At the DFT-r2SCAN level, GaNi2 [P6_3/mmc, no. 194] shows a formation energy of -0.30 eV per atom.
At the r2SCAN+rVV10 level, Sb2TeSe2 [C2/m, no. 12] shows a formation energy of -0.23 eV per atom.
At the r2SCAN+rVV10 level, NbCu3Te2Se2 [Cmm2, no. 35] shows a formation energy of -0.45 eV per atom.
According to DFT-r2SCAN, Pt3La2Ge [R-3m, no. 166] has a formation energy of -1.05 eV per atom.
At the DFT-r2SCAN level, RuBa2TlO6 [Fm-3m, no. 225] shows a formation energy of -1.92 eV per atom.
At the DFT-r2SCAN level, CoTeO4 [P2_1/c, no. 14] shows a formation energy of -1.16 eV per atom.
At the r2SCAN+U level, Ni4Bi3LaO12 [P1, no. 1] shows a formation energy of -1.50 eV per atom.
According to DFT-HSE06, LaYO4 [Cm, no. 8] has a formation energy of -3.00 eV per atom.
At the r2SCAN+rVV10 level, Pb2CdSb2 [R-3m, no. 166] shows a formation energy of 0.10 eV per atom.
According to r2SCAN+rVV10, full-Heusler BiAuSr2 has a formation energy of -0.97 eV per atom.
According to DFT-r2SCAN, FeCo2Se4 [C2/m, no. 12] has a formation energy of -0.30 eV per atom.
According to DFT-r2SCAN, WY6O12 [R-3, no. 148] has a formation energy of -3.63 eV per atom. Experiment gives it a formation enthalpy of -6694 kJ/mol.
At the DFT-r2SCAN level, SmKB12 [Fm-3m, no. 225] shows a formation energy of -0.39 eV per atom.
At the DFT-r2SCAN level, InHfCu2 [Fm-3m, no. 225] shows a formation energy of -0.21 eV per atom.
At the rev-vdW-DF2 level, Nb3S2 [I4/mmm, no. 139] shows a formation energy of -0.81 eV per atom.
According to r2SCAN+rVV10, HgZn4Se5 [R3m] has a formation energy of -0.69 eV per atom.
At the DFT-r2SCAN level, BiSc4S2 [R-3m, no. 166] shows a formation energy of -1.34 eV per atom.
At the DFT-r2SCAN level, ZrCaGeO5 [P-1, no. 2] shows a formation energy of -2.98 eV per atom.
According to DFT-HSE06, Lu2O2CN2 [P-3m1, no. 164] has a formation energy of -2.21 eV per atom.
According to rev-vdW-DF2, ZrNa2N2 [P-3m1, no. 164] has a formation energy of -0.81 eV per atom.
At the DFT-r2SCAN level, Zr5C4O [R-3m, no. 166] shows a formation energy of -1.39 eV per atom.
At the DFT-r2SCAN level, Cr2Ti [Fd-3m, no. 227] shows a formation energy of 0.08 eV per atom.
According to DFT-r2SCAN, ZnHf2C [P6_3/mmc, no. 194] has a formation energy of -0.62 eV per atom.
At the r2SCAN+U level, Ni9O10 [P-1] shows a formation energy of -1.14 eV per atom.